| Crystal | Space group | System | Functional | Remark | Specific surface energy [J/m²] |
|---|---|---|---|---|---|
| Y<sub>3</sub>ZrN<sub>4</sub>(01-18) | R-3m | - | r2SCAN | - | 1.22 |
| anti-ThCr2Si2-type Er<sub>2</sub>BiO<sub>2</sub>(101) | - | - | r2SCAN | - | 0.92 |
| ordered ZnSiAs<sub>1.5</sub>P<sub>0.5</sub>(30-1) | C2 | - | r²SCAN+rVV10 | - | 0.99 |
| Zr<sub>2</sub>Co<sub>12</sub>P<sub>7</sub>(10-10) | P-6 | - | r2SCAN | - | 2.04 |
| Ba<sub>3</sub>Lu<sub>4</sub>O<sub>9</sub>(11-26) | R3 | - | r2SCAN | - | 1.17 |
| Li<sub>2</sub>Co<sub>3</sub>NbO<sub>8</sub>(10-10) | P6<sub>3</sub>mc | ISPIN = 1 | r²SCAN+U | - | 1.14 |
| Sc<sub>2</sub>Cu<sub>17</sub>(10-11) | P6<sub>3</sub>/mmc | - | r2SCAN | - | 1.61 |
| HgCd<sub>2</sub>(100) | I4/mmm | - | r2SCAN | - | 0.48 |
| ScCu<sub>6</sub>Si<sub>2</sub>(102) | P4/mmm | - | r2SCAN | - | 1.52 |
| ordered CaHg<sub>0.5</sub>Zn<sub>0.5</sub>S<sub>2</sub>(110) | I-42m | - | r²SCAN+rVV10 | - | 0.55 |
| β-silver selenide(111) | - | - | r²SCAN+rVV10 | perhaps lowered by a distortion | 0.61 |
| Mg2Ni3Zn | P63/mmc | (11-20) surface, no spin | r2SCAN | - | 1.62 |